Computed values

formula, case, method, remark, areal number density of film N to electrode Pt contacts [per nm²], shortest N(film)–Pt(electrode) distance [Å], average N(film)–Pt(electrode) contact distance [Å]
a shorted capacitor of wurtzite Al0.67Sc0.33N (0001) between Pt(111) electrodes, "8 cation planes thick, ordered alloy with zigzag chains of the rarer cation, fcc Pt strained to fit the film, single domain, with 1 N added for each outermost cation at its top interface, polarized away from the top interface, at the interface that the polarization points away from", r2SCAN+rVV10, not checked against measurements; an interface reacted, 10.9, 1.93, 2.00